DFT results

According to PET-MAD-S 1.6+D3(BJ) (machine-learned potential), TaTe₃ in P2₁/m, #11 has a cell volume per atom of 27.3 Å3/atom.